Computed values

Cu₁₄Au₁₉Pt₂ (P1̄), pair in the middle configuration | SOGGA (remark: doubtful: it includes the strain energy of another functional's geometry) | pair interaction energy E_int (negative values indicate attraction) 0.047 eV
ordered Na₂CaGeI₀.₅Cl₅.₅ (P1), small pair separation | PBEsol | pair interaction energy E_int (negative values indicate attraction) 0.008 eV
Mg7CdGe4O16 (C2221), middle pair | PBE0+SOC (remark: doubtful: it includes the strain energy of another functional's geometry) | pair interaction energy E_int (negative values indicate attraction) -0.176 eV
Au₃Pd₂₂Cu₂Y₉ (P1), long dopant–dopant distance | HSE06 (remark: doubtful: it includes the strain energy of another functional's geometry) | pair interaction energy E_int (negative values indicate attraction) 0.102 eV
Sn₂Hg₂Cu₄Te₇I (Cm), long dopant–dopant distance | r²SCAN+SOC (remark: doubtful: it includes the strain energy of another functional's geometry) | pair interaction energy E_int (negative values indicate attraction) -0.160 eV
CoAl₁₃Nb₁₂ (Cm), small pair separation | r2SCAN (remark: doubtful) | pair interaction energy E_int (negative values indicate attraction) 1.007 eV
Cu₈Au₇V (I4/mmm), pair in the middle configuration | LDA (remark: doubtful: it includes the strain energy of another functional's geometry) | pair interaction energy E_int (negative values indicate attraction) -0.268 eV
Sr2TaNb4CO8 (Fmm2), middle pair | MS-PBEl (remark: doubtful: it includes the strain energy of another functional's geometry) | pair interaction energy E_int (negative values indicate attraction) 0.103 eV
BiMg₇Te₈ (Cm), small pair separation | PET-OMat-S (machine-learned potential) (remark: doubtful: the cell's symmetry or starting geometry may have kept it from a lower structure) | pair interaction energy E_int (negative values indicate attraction) -0.356 eV
ordered La₄SbSe₂.₅S₀.₅ (Fmmm), small pair separation | PET-MAD-S 1.6 (machine-learned potential) | pair interaction energy E_int (negative values indicate attraction) -0.019 eV
Ru4Al7Sb (P-1), close pair | r2SCAN (remark: doubtful: the cells may differ in a second way, such as a distortion that only some of them made, so their differences needn't come from the stated change) | pair interaction energy E_int (negative values indicate attraction) -0.282 eV
Hf9BiSi5 (Amm2), middle pair | PET-OMat-S (machine-learned potential) | pair interaction energy E_int (negative values indicate attraction) -0.350 eV
ordered Cu₂ZnSnSe₀.₅S₃.₅ (Cm), pair in the middle configuration | MS0 (remark: doubtful: it includes the strain energy of another functional's geometry) | pair interaction energy E_int (negative values indicate attraction) -0.003 eV
HgIn₉Ti₄ (Pm), pair in the middle configuration | HSE06 (remark: doubtful: it includes the strain energy of another functional's geometry) | pair interaction energy E_int (negative values indicate attraction) -0.056 eV
Pd₂Hf₂Te₇Cl (Cm), long dopant–dopant distance | MACE-MPA-0 (machine-learned potential) (remark: doubtful: it includes the strain energy of another functional's geometry) | pair interaction energy E_int (negative values indicate attraction) -0.811 eV
W₄Ta₂PS₉Se₂ (P1), long dopant–dopant distance | OFR2 (remark: doubtful: it includes the strain energy of another functional's geometry) | pair interaction energy E_int (negative values indicate attraction) -0.007 eV
Al₈Rh₇Co (Cmmm), pair in the middle configuration | HSE06 (remark: doubtful: it includes the strain energy of another functional's geometry) | pair interaction energy E_int (negative values indicate attraction) -0.018 eV
Al₄BaSeS₆ (P1), long dopant–dopant distance | SevenNet-0 (machine-learned potential) | pair interaction energy E_int (negative values indicate attraction) -0.016 eV
Mg7ReP4N12 (P1), close pair | PBEsol | pair interaction energy E_int (negative values indicate attraction) -2.509 eV
ordered Li₂MnBr₃.₅Cl₀.₅ (Imm2), long dopant–dopant distance | mBEEF (remark: doubtful: it includes the strain energy of another functional's geometry) | pair interaction energy E_int (negative values indicate attraction) 0.022 eV
Cd₇YSe₈ (Fmm2), small pair separation | HSE06 (remark: doubtful: it includes the strain energy of another functional's geometry) | pair interaction energy E_int (negative values indicate attraction) 0.906 eV
SnTi₁₇ (Pmmm), pair in the middle configuration | GFN1-xTB (tight binding) | pair interaction energy E_int (negative values indicate attraction) 0.225 eV
Sn₂Si₆C₂Ge₅P (Cm), pair in the middle configuration | HSE06 (remark: doubtful: it includes the strain energy of another functional's geometry) | pair interaction energy E_int (negative values indicate attraction) 0.023 eV
Mg7InCu2Ga2 (P1), middle pair | HSE06 (remark: doubtful: it includes the strain energy of another functional's geometry) | pair interaction energy E_int (negative values indicate attraction) -0.028 eV
In₂Cu₇FeMg₂ (Pm), long dopant–dopant distance | PET-OMat-S (machine-learned potential) | pair interaction energy E_int (negative values indicate attraction) 0.056 eV
Fe7PdB4 (Amm2), far pair | HSE06 (remark: doubtful: it includes the strain energy of another functional's geometry) | pair interaction energy E_int (negative values indicate attraction) -0.012 eV
Bi₁₀Sn₂Se₉O₁₂ (Amm2), pair in the middle configuration | r2SCAN (remark: doubtful: the cells may differ in a second way, such as a distortion that only some of them made, so their differences needn't come from the stated change) | pair interaction energy E_int (negative values indicate attraction) 0.093 eV
Zn₄Ag₄TaSc₇ (I4/mmm), small pair separation | PET-OMAD-S (machine-learned potential) | pair interaction energy E_int (negative values indicate attraction) -0.331 eV
Cd₄Mg₄S₂AsTe₅ (P1), small pair separation | r2SCAN | pair interaction energy E_int (negative values indicate attraction) -0.558 eV
Pd₆Se₇Cl (Pm), long dopant–dopant distance | MACE-MPA-0 (machine-learned potential) | pair interaction energy E_int (negative values indicate attraction) -0.060 eV
ordered Sr₃Ga₄.₅Al₆.₅Zn (C2), pair in the middle configuration | PET-OMAD-S (machine-learned potential) | pair interaction energy E_int (negative values indicate attraction) 0.005 eV
ordered Ag₂Cu₂TiSe₀.₅S₃.₅ (Cm), long dopant–dopant distance | LDA (remark: doubtful: it includes the strain energy of another functional's geometry) | pair interaction energy E_int (negative values indicate attraction) -0.007 eV